compound & symmetry & system & theory & remark & result \\
\hline
orthorhombic PtSi & Pnma & (010) surface, 5.4 Å film & PBE & doubtful: it includes the strain energy of another functional's geometry & surface energy 1.48 J/m2 \\
TiVSi4 & F222, #22 & (1 1 0) surface plane, thickness t = 4.1 Å & PBE & - & mean distance to the nearest neighbour 2.429 Å; distance between the film's outermost nuclei 3.137 Å; shortest distance between two atoms 2.392 Å \\
GeSi5C5Sn & P3m1, #156 & Sb_Si center (site 1 of 5), 1 in every 15 substituted & GFN1-xTB (tight binding) & - & density of states within about 0.4 eV of the Fermi level 0.105 states/eV per atom \\
Bi2Sb4Te6Se3 & - & nanosheet & PBEsol & - & ionization potential 5.12 eV \\
InAlP2 & P-4m2 & Ga substituting for Al, 1 in 8 & MACE-MPA-0 (machine-learned potential) & - & substitution energy 0.47 eV \\
InN & F-43m & (110) surface, 3.5 Å film & LDA & - & ionization potential 5.79 eV \\
fluorite-type Al2Cu & - & Mn_Cu center, 1 in every 8 substituted & PBEsol & - & lattice constant a 5.743 Å; mean distance from the doped site to its 8 nearest neighbours 2.454 Å; change in volume per atom 0.611 % \\
Sb6STe8 & C2/m, #12 & nanosheet, 2-layer slab & LDA & - & hole mass (harmonic mean over directions) 0.215 m_e \\